Calculated properties

Calculations on magnesium beryllium chloride (MgBe₂Cl₆) in C2, No. 5 (gap: HSE06, wavelength: 589, thickness: 500) with r2SCAN+rVV10 yield a calculated EP at the smallest direct gap of 5.50 eV.

Calculations on ZnInGaTe4 in I-4 with r2SCAN with spin-orbit coupling yield a r²SCAN valence-band split-off gap Δso of 0.821 eV, a valence-band-edge spin splitting calculated with r²SCAN of 0.000 meV, an αR (VBM, r2SCAN) of 0.14 eV Å, a r2SCAN spin splitting at the conduction band minimum of 9 meV and a Rashba parameter at the conduction band minimum (r2SCAN) of 0.29 eV Å.

With r2SCAN+rVV10, averaged at 300 K, we obtain for lithium barium phosphide (LiBaP) in P6₃/mmc, No. 194 a mean hole effective mass mh* of 0.59 m₀.

With r2SCAN meta-GGA, we obtain for RuBe2Si in I4/mmm a magnetic moment of 0.00 μB/atom.